Crystal	Symmetry	Case	Method	Remark	Substitution energy [eV]
α-SrSiO3	C2/c	Na substituting for Sr (site 2 of 2), 1 in 6	GAM	doubtful: it includes the strain energy of another functional's geometry	4.86
SrAu8Ag3	Cm	Zn substituting for Ag (next to 3 Ag, 12 Au and 1 Sr), 1 in 9	hybrid DFT (HSE06)	doubtful: it includes the strain energy of another functional's geometry	0.15